Computed values

At the PBEsol level, the band of the antisymmetric deformation of CH3 bonded to two Zn (2 modes per cell) at the reacting site after the step AlMe2* → AlMe* + Me* (earlier: AlMe3 monomer dissociates at its bond to Me) on adsorbate-free amorphous InGaZnO₄ (in-plane cell area of 1.2 nm²) (remark: not checked against measurements; one small patch, and a learned potential made the glass; the product may have lower forms; rough, from few k-points) shows an infrared intensity (per cell, summed over both in-plane directions) of 9.0 km/mol.
According to PBE0-D3(BJ)/SMD//B3LYP-D4, the aqueous cleavage of the Si-Si bond of SiF3-SiH2OH (a cluster model of silicon) by OH⁻ (3 further explicit waters, etchant at 1 mol/L, associative path) (remark: this method missed its lab check) has a Gibbs energy of the reactant complex relative to the separated reactants (25 °C) of -26.2 kJ/mol, a Gibbs energy of the first transition state relative to the separated reactants (Si-O forms and H transfer, 25 °C) of -11.6 kJ/mol, a Gibbs energy of the first intermediate relative to the separated reactants (adduct, 25 °C) of -73.8 kJ/mol, a Gibbs energy of the second transition state relative to the separated reactants (Si-O forms, Si-Si breaks and H transfer, 25 °C) of 29.9 kJ/mol, a Gibbs energy of the second intermediate relative to the separated reactants (with the bond broken and a new group on the center, 25 °C) of -10.9 kJ/mol and a Gibbs energy of the third transition state relative to the separated reactants (3 H transfers, 25 °C) of -0.4 kJ/mol.
According to DD-RSH-CAM, Ba on Hf's site in HfZrO4 (P21) (an ordered alloy) has a transition level above valence band (0/-2) of 2.29 eV and a transition level below conduction band (0/-2) of 4.43 eV.
At the HSE06 on r2SCAN geometries level, an O atom (bonded to 2 In, 1 Ga and 1 Zn; 2.86 Å from the defect) at an O vacancy (charge 0; the missing O was bonded to 1 In and 2 Ga; nearest metals Ga at 1.1 Å, Ga at 1.7 Å, In at 2.6 Å, In at 3.0 Å and Zn at 3.3 Å) in a-In–Ga–Zn–O with cation ratio In:Ga:Zn = 2:1:1 (remark: such values missed their lab check; a learned potential made the glass; the sign means little, as η is near 1) shows a quadrupole coupling C_Q of ¹⁷O of 1.58 MHz.
At the DD-r2SCAN level, a Cᵢ center in C (Fd-3m, No. 227) (spin state with total moment 1 μB for defect charge -1 and 0 μB for defect charge -2, metastable form of the defect at charge -1) shows a mass-weighted displacement ΔQ between the charge states (-1/-2) of 0.28 amu^½ Å and a largest displacement of an atom between the charge states (-1/-2) of 0.03 Å.
At the PBEsol level, wz-AlN with a cation-site Fe concentration of 4.17% (no applied stress, one quasirandom Al₄₆Fe₂N₄₈ supercell, lowest-energy route found for polarity inversion of 48 f.u., path unconstrained) (remark: not checked against measurements) shows a switching barrier of 90.7 meV per formula unit.
According to TASK, a Ga vacancy near the SiO₂ interface on both polar faces of GaN (GaN side of interface 1, the Ga-face (0001) of GaN facing SiO₂, 5.9 Å in, 4 N neighbours) (remark: one site in one model; the defect moves or rebonds away from this site; a broken-symmetry spin state; the same calculation in HSE06 missed its lab check) has an effective correlation energy U (charge +1) of 0.48 eV.
At the HSE06 level, a Si atom (bonded to 1 H at 1.59 Å and 3 Si at 2.34 to 2.35 Å; bonded to the added H; 7.6 Å into the Si from the other interface) at interstitial H (charge +1; 9.0 Å into the Si from the interface) in a stack of SiO₂/Si(111) (remark: one small model of the interface) shows an intrinsic-atomic-orbital (IAO) charge of Si (ground state) of 0.22 e.
At the rev-vdW-DF2 level, an adatom of sulfur on the (10-11)-oriented ruthenium surface (S at 1.5 at./nm², strongest binding site) shows a vibrational frequency of S in the fixed host (lowest of three modes) of 212 cm⁻¹, a vibrational frequency of S in the fixed host (middle of three modes) of 226 cm⁻¹ and a vibrational frequency of S in the fixed host (highest of three modes) of 287 cm⁻¹.
At the r2SCAN on HSE06 geometries level, the B_Al-Mg_Al complex in 2H-AlN (charge 0, spin 1/2, about Cs symmetry, nucleus: Mg with 4 N at 2.02 to 2.12 Å, part of the defect, 3.08 Å from the atom with the most spin) shows a quadrupole coupling eQVzz/h of ²⁵Mg of -5.64 MHz and a net spin on the atom (in its Voronoi cell) of 0.000 electrons.
At the r2SCAN-D4//ωB97X-D3(BJ) level, the gas-phase dissociative electron attachment e⁻ + ScCl3(PMe3) → ScCl3⁻ + PMe3 (remark: not checked against measurements) shows a thermochemical threshold energy at 0 K of -0.24 eV.
According to r2SCAN-D4/SMD//B3LYP-D4 with no outer waters, the aqueous conversion of [Co(C5H7O2)(OH)(H2O)3]⁺ (octahedral, singlet, ligand bound by 2 carbonyl O) to [Co(C5H7O2)(OH)(H2O)3]⁺ (octahedral, quintet, ligand bound by 2 carbonyl O) (ligand, in any protonation state: acetylacetonate) (remark: not checked against measurements) has a standard Gibbs energy change at 25 °C of 22.1 kJ/mol.